Crystal; Symmetry; System; Method; Remark; Result
Sr2MgS3; P-3m1; (10-10) surface, 7.0 Å film; LDA; -; theoretical bandgap energy 2.10 eV
Ni2CuAl3; P21/m, No. 11; neutral Cu on the Ni site (site 2 of 2), 24-atom supercell, elemental reference states; PBEsol; -; formation energy E_f 0.95 eV
ordered WVS2.5Te1.5; Pm, No. 6; -; r2SCAN+D3(BJ); -; average nearest-neighbor distance around W (CN = 3) 2.383 angstrom
Ta3NbMoS10; R3m, No. 160; -; HSE06+D3(BJ); -; density of electronic states g(E) within roughly 0.4 eV on either side of the Fermi level 0.448 states/eV per atom
Hf2ZrNi3PdAs4; Cm; -; r²SCAN; -; "harmonic average of the effective mass of holes over crystal directions 0.556 m0; energy relative to the composition-weighted average of Hf2ZrNi4As4 and Hf2ZrPd4As4 in their I-42m forms 5.789 meV atom⁻¹"
Mg2Pd; I4/mcm; (101) surface, 6.3 Å film; HSE06; -; theoretical bandgap energy 0.00 eV
CrSeBr; P3m1; sheet, 3 layers; rVV10; -; "highest spin moment of any atom 3.020 μ_B; magnetocrystalline anisotropy energy (positive for an easy axis) -0.014 meV atom⁻¹; MCA energy per film area (positive: easy axis, negative: easy plane) -0.175 mJ/m²; local orbital moment on the most magnetic species 0.003 μ_B"
ordered CdS0.75Te0.25; Pm, No. 6; neutral S on the Te site, 32-atom supercell, elemental reference states; MACE-MPA-0 (machine-learned potential); -; formation energy E_f -0.48 eV
(010) Ba2BiSbO6 surface; C2/m, No. 12; 6.0 Å thick film; PBEsol; -; γ_surf 0.73 J m-2
Y3Pt2Si3; Cmcm, No. 63; -; PBEsol; without LO-TO splitting; highest-frequency Γ mode without LO–TO splitting 351 1/cm
Cu2Sb-type manganese aluminum germanide; P4/nmm, No. 129; Al-site Co, substitution level 1/8; r²SCAN; -; substitution energy E_sub 0.57 eV
Ti3MoAl2; P-3m1, No. 164; neutral vacant Al site, 54-atom supercell, elemental reference states; LDA; doubtful: it includes the strain energy of another functional's geometry; formation energy E_f 3.01 eV